First-principles data

When Ba2Zn2ClF7 in No. 11 is calculated with r²SCAN shifted to the HSE06 gap, the direct absorption onset at α = 1 μm⁻¹ is 6.81 eV, the computed onset energy in excess of the band gap Eg is 0.46 eV, the direct absorption onset at α = 10 μm⁻¹ is 7.80 eV, the direct contribution to the absorption coefficient at 589 nm is 0.00 per μm and the theoretical maximum power conversion efficiency of a 0.5 μm thick solar cell from direct absorption is 0.0 %. We ran DFT (r2SCAN) on Ni4Au2Sn7 in No. 12 and found that its average Bader volume of Ni is 14.1 Å^3, its average Bader volume of Au is 23.9 Å^3 and its average Bader volume of Sn is 21.0 Å^3. We ran DFT (r2SCAN) on Sc3Zn3Al2 in No. 63 and found that its net spin moment is 0.1 μB/atom. We ran DFT (r2SCAN) on BiMg2SbO6 in No. 146 and found that its valence-band separation Ev1 − Ev2 is 1.33 eV.